S8SnTi2Zr [P2/m] by mBEEF → computed electronic band gap 0.40 eV
Co2Ge2Ni [R3m], under uniaxial strain of +1.6% in the [11-20] direction by r2SCAN meta-GGA → V/N 11.8 Å³/atom
In2AlGaSe4 [P1], +1.6% biaxial strain in the (001) plane by PET-MAD-S 1.6 (machine-learned potential) → strain energy 2.054 meV atom⁻¹, average in-plane stress (tensile positive) 0.737 GPa
Pb2GaNbO6 [P4/mmm] by GGA-PBEsol → E_form -1.95 eV/atom